Simulation summary

| Crystal | System | Method | Lowest zone-center optical phonon frequency (negative if imaginary) [1/cm] |
|---|---|---|---|
| antimonselite (Sb2Se3) | -3% biaxial strain in the (100) plane | HSE06+D3 | 12.03 |